DFT results

Formula & Space group & Case & Theory & Remark & Result \\
\hline
ScHfSb & P4/nmm & Mg atom occupying a Sc lattice site (Mg$_{\mathrm{Sc}}$), substituted fraction x = 1/8 & r2SCAN & - & cell length a 4.229 Å; lattice parameter c 7.688 Å; doped-site bond distance d$_{avg}$, averaged over the 5 nearest neighbours 3.032 Å; per-atom volume change ΔV/V$_{0}$ 0.332 % \\
ZrCu$_{2}$Sn & P6$_{3}$/mmc & Hf atom occupying a Zr lattice site (Hf$_{\mathrm{Zr}}$), substituted fraction x = 1/8 & SevenNet-l3i5 (machine-learned potential) & - & substitutional energy 0.32 eV \\
Cr3PtN & Pm-3m & B substituting for N, 1 in 8 & r2SCAN & - & density of states within about 0.4 eV of the Fermi energy 0.871 states/eV per atom; electron spin polarization in an energy window around E$_{F}$ 57.01 %; highest spin moment of any atom 2.086 Bohr magnetons \\
cubic perovskite strontium ferrate(IV) & - & Ru atom occupying a Sr lattice site (Ru$_{\mathrm{Sr}}$), substituted fraction x = 1/8 & HSE06 & doubtful: it includes the strain energy of another functional's geometry & substitutional energy 5.18 eV \\